Computed values

When wurtzite indium nitride (averaged over directions) is calculated with r2SCAN + Boltzmann transport (3- and 4-phonon and isotope scattering) (remark: only informally compared with measurements), the phonon thermal conductivity kph at room temperature for a Casimir length of 20 nm is 12.7 W/m·K, the phonon thermal conductivity kph at room temperature for a Casimir length of 100 nm is 35.4 W/m·K and the phonon thermal conductivity kph at room temperature for a Casimir length of 1000 nm is 80.4 W/m·K.
We ran r2SCAN + T-matrix and Boltzmann transport on Mo on Si's site in 3C-SiC (F-43m) (neutral, 2 unpaired electrons) (remark: this method missed its lab check; leaves out scattering by the defect's spin or reorientation; may not be converged in the phonon mesh; rough, as it's largely extrapolated to long waves) and found that its κL at room temperature with 1 × 10²¹ defects/cm³ is 80.7 W/m·K.